| Compound | Space group | Case | Method | Computed VBM–CBM gap [eV] |
|---|---|---|---|---|
| ordered In₀.₅Ga₀.₅Se | P3m1 | two-dimensional crystal, 2-layer | HSE06@PBE | 1.67 |